[HSE06 ΔSCF on r2SCAN+rVV10 geometries] bare AlN (10-10) substrate, surface Al atom (bonded to 3 N, and to N of the adsorbate; level with the adsorbate-free surface's top heavy atom; one of 2 alike) beside the adsorbed product of the step N2H4 → NHNH2* + H* (N2H4 dissociates at a bond to H), coverage 1.08 per nm² (remark: its lab check passed, but had no case like this; its calibration, in a metal, may not carry over; the product may have lower forms): Al 2p3/2 BE (vs. E_vac of the adsorbate-free surface, one-point calibration to experiment) = 77.72 eV
[RPBE] diffusion of the interstitial O along the coincidence interface of Si-terminated NiSi2(111) with Ta-terminated WC-type TaN(0001), matched at 7:12 surface cells, rotated by 10.9°, TaN strained by -1% and -1% (remark: the same calculation in r2SCAN missed its lab check; an idealized interface): migration energy barrier in the [-101] direction = 1.74 eV, migration energy barrier in the [1-21] direction = 1.74 eV, lowest activation energy for migration along the boundary minus that in the bulk = 0.91 eV, migration barrier in the easiest direction minus the bulk's, plus the segregation energy = -0.97 eV
[LAK on r2SCAN geometries] amorphous InGaZnO₄ generated with a cooling rate of 270 K/ps, O atom (bonded to 1 In, 1 Ga and 2 Zn; 2.75 Å from the defect) at interstitial H (charge +1; as a hydroxyl; nearest metals Zn at 2.3 Å, Zn at 2.5 Å, Ga at 2.7 Å, Ga at 3.0 Å and In at 3.0 Å) (remark: such values missed their lab check; a learned potential made the glass): C_Q (e²qQ/h) of ¹⁷O = -3.05 MHz
[r2SCAN ΔSCF on r2SCAN+rVV10 geometries] structurally distorted (100)-oriented cubic TaN with a bare surface, N atom (bonded to 2 C and Hf, and to Ta of the surface; N-C 1.47 to 1.49 Å, N-Hf 2.28 Å, N-surface Ta 2.32 Å; one of 2 alike) of intact adsorbed Hf(NEtMe)4, coverage 0.65 per nm² (remark: its lab check passed, but had no case like this; the thin slab distorts; the surface is metastable, as it has a lower form; the slab is probably too thin, so it may be 0.4 eV off; the hole is probably overscreened in this small cell): E_B(N 1s) (E_F = 0, calibrated to one experimental line) = 399.21 eV, XPS chemical shift of N 1s from the substrate component = 0.79 eV, relaxation contribution to the N 1s chemical shift with respect to the substrate peak = 1.20 eV
[r2SCAN+rVV10 with PBEsol's Born charges and ε∞] Hf-substituted perovskite SrZrO₃ (4 Hf on Zr sites per 8 formula units), one quasi-random cell, stress-free, space group P-1, pseudocubic axes a ≤ b ≤ c, single domain at 0 K and fixed strain (remark: this method missed its lab check): minimum eigenvalue of the total (electronic + ionic) dielectric tensor = 28.2, median eigenvalue of the static permittivity tensor ε_s = 31.8, largest principal zero-frequency dielectric constant = 32.0
[r2SCAN+rVV10] one Ni adatom on strained W(110) (ε_xx = ε_yy = +3%): nearest-neighbour distance to W at the preferred adsorption site = 2.39 Å, Δz from the clean surface's topmost atom, at the most stable binding site = 1.69 Å, Bader charge at the lowest-energy site = -0.42 e, abs(μ_spin) on the adatom (Hirshfeld, lowest site) = 0.49 μ_B
[r²SCAN] WN [Pm-3m], Ga incorporated on the W sublattice: Bader charge on Ga = 1.33 e, Ga magnetic moment = 0 μ_B, relaxation volume = -1.2 Å³, shortest gallium-nitrogen distance = 2.06 Å
[r²SCAN] O-site Cl in amorphous In-Ga mixed oxide ([In]:[Ga] = 1:5), at an O site originally bonded to Ga at 1.89 Å, Ga at 1.93 Å, Ga at 2.06 Å, Ga at 2.28 Å (remark: a learned potential made the glass; not checked against measurements; one site in one model; includes a lasting rearrangement of the glass; a lower form of another sort isn't counted): Fermi level, counted upwards from the conduction band minimum, at which the ion takes two electrons and parts into a neutral O vacancy and a distant ion (charge +1) = 0.21 eV